Simulation summary

monoclinic FeAsTe (space group P2_1, no. 4) by r2SCAN shifted to the HSE06 gap → refractive index at 589 nm (along b) 4.83, refractive index at 589 nm (nearly perpendicular to the ab plane) 5.07, refractive index at 589 nm (at 4° from a) 5.16
monoclinic Na2PaPo3 (space group C2/m, no. 12) by r2SCAN+rVV10 shifted to the HSE06 gap → refractive index at 589 nm (perpendicular to the ab plane) 2.71, refractive index at 589 nm (along b) 2.90, refractive index at 589 nm (along a) 2.91
SbCl4F (space group I-4) by r2SCAN+rVV10 shifted to the HSE06 gap → refractive index at 589 nm (across c) 1.78, refractive index at 589 nm (along c) 1.91
Li2BaCaAs2 (space group P-3m1) by r2SCAN shifted to the HSE06 gap → refractive index at 589 nm (across c) 3.28, refractive index at 589 nm (along c) 3.60
Cs4Th2(P2S6)3 (space group P-1) by r2SCAN+rVV10 shifted to the HSE06 gap → refractive index at 589 nm (at 58° from c) 2.25, refractive index at 589 nm (at 40° from a) 2.32, refractive index at 589 nm (at 27° from b) 2.42
C3S8 (space group P-1) by r2SCAN+rVV10 shifted to the HSE06 gap → refractive index at 589 nm (at 16° from a) 2.11, refractive index at 589 nm (nearly perpendicular to the ab plane) 2.53, refractive index at 589 nm (at 15° from b) 2.92
monoclinic Rb2Pb2TeO6 (space group C2/m, no. 12) by r2SCAN shifted to the HSE06 gap → refractive index at 589 nm (perpendicular to the ab plane) 1.94, refractive index at 589 nm (along a) 2.12, refractive index at 589 nm (along b) 2.15
orthorhombic CaMn2O4 (space group Pnma, no. 62) by r2SCAN+U shifted to the HSE06 gap → refractive index at 589 nm (along a) 2.47, refractive index at 589 nm (along b) 2.29, refractive index at 589 nm (along c) 2.64; vs experiment: CaMn2O4 (marokite, Pbcm): refractive index 2.07 (at 589 nm, least principal value), refractive index 2.1 (single crystal, at 589 nm, least principal value, approximate value)
C7H5ClN2O3 (space group P21/c) by r2SCAN+rVV10 shifted to the HSE06 gap → refractive index at 589 nm (along b) 1.73, refractive index at 589 nm (at 4° from c) 1.94, refractive index at 589 nm (nearly perpendicular to the bc plane) 2.09
triclinic C15H9ClO2 (space group P-1, no. 2) by r2SCAN+rVV10 shifted to the HSE06 gap → refractive index at 589 nm (nearly perpendicular to the bc plane) 1.52, refractive index at 589 nm (at 8° from b) 2.05, refractive index at 589 nm (at 14° from c) 2.55
triclinic C2H6BiN9OS (space group P-1, no. 2) by r2SCAN shifted to the HSE06 gap + SOC → refractive index at 589 nm (at 26° from b) 1.88, refractive index at 589 nm (at 36° from a) 2.03, refractive index at 589 nm (at 33° from c) 2.53
orthorhombic AsS (space group Pbcn, no. 60) by r2SCAN+rVV10 shifted to the HSE06 gap → refractive index at 589 nm (along a) 3.86, refractive index at 589 nm (along b) 3.24, refractive index at 589 nm (along c) 3.68; vs experiment: AsS (realgar, P21/c): refractive index 2.684 (at 589 nm, biaxial crystal), refractive index 2.68 (biaxial crystal)